ordered NaI₀.₂₅Cl₀.₇₅ (space group P6₃/mmc) by PBE => volume 31.7 Å³ per atom